DFT results

Within r2SCAN meta-GGA, dicalcium diborate in P-1 is found to have an energy of formation of -3.04 eV per atom. Experiment gives Ca2B2O5 (phase not stated) a formation enthalpy of -2757 kJ/mol (298 K).

Within r2SCAN meta-GGA, NdRh3Si2 in P6/mmm is found to have an electrons per atom (filled shells, Nd 5d) of 2.1, a band centre from the Fermi level (filled shells, Nd 5d) of -2.90 eV, an electrons per atom (filled shells, Rh 4d) of 8.4, a band centre from the Fermi level (filled shells, Rh 4d) of -3.14 eV, an electrons per atom (filled shells, Si 3p) of 2.7 and a band centre from the Fermi level (filled shells, Si 3p) of -4.23 eV.